Simulation summary

| crystal | symmetry | system | functional | remark | result | observed |
|---|---|---|---|---|---|---|
| PbCdSSe | P3m1 | (11-20) slab, 8.1 Å thick film | rVV10 | doubtful: it includes the strain energy of another functional's geometry | surface formation energy 0.52 J/m² | - |
| KYOS | Pmm2 | neutral Y-on-K antisite defect (YK), relative to the pure elements, supercell of 32 atoms | SevenNet-l3i5 (machine-learned potential) | - | E_f -0.85 eV | - |
| HfTiO4 | Pmma | (100) surface, 7.8 Å film | PBE | - | E_vac − E_CBM 4.18 eV | - |
| Pb2Si | Imm2 | (010) slab, 20.8 Å thick film | PET-OMAD-S (machine-learned potential) | doubtful: the cells may differ in a second way, such as a distortion that only some of them made, so their differences needn't come from the stated change | surface formation energy -0.12 J/m² | - |
| Bi2Te3 (dibismuth tritelluride) | R-3m | - | PBE+D3(BJ) | - | theoretical min. direct gap 0.224 eV | smallest direct gap 0.18 eV |
| Ti2CoNiSi8 | Cmmm | neutral Ti vacancy (VTi), relative to the pure elements, supercell of 24 atoms | SevenNet-l3i5 (machine-learned potential) | doubtful: it relaxed to a cell whose proportions differ from the given one's by over 8% | E_f 2.84 eV | - |
| Hf2WTiC4 | C2/m | neutral Ti-on-Hf antisite defect (TiHf), 32-site supercell | PBE | - | DOS near E_F (about ±0.4 eV) 0.307 states/eV per atom | - |
| BiSbSeTe2 | Cm | - | r²SCAN+rVV10 | - | theoretical band gap 0.61 eV | - |
| SnPbO2 | P4/nmm | - | rev-vdW-DF2 | - | theoretical band gap 0.69 eV | - |
| AlGa3P2As2 | R3m | - | GFN1-xTB (tight binding) | - | mean atomic volume 22.7 Å^3/atom | - |
| Ge2Sb2Te5 (GST225) | Cm | - | LAK | - | theoretical band gap 0.00 eV | Ge2Sb2Te5 (amorphous): optical gap 0.7 eV (approximate) |
| Li3SbS3 (lithium thioantimonate(III)) | R-3 | - | HSE03 | - | theoretical band gap 2.59 eV | - |